DFT results

We ran r²SCAN on the fcc Cu(111) / 3 N atoms per nm² / fcc Cu(111) junction (listed from the bottom up, close-packed rows parallel, the two leads aligned) (remark: an idealized interface) and found that its net Bader charge per area of the N is -3.8 e/nm².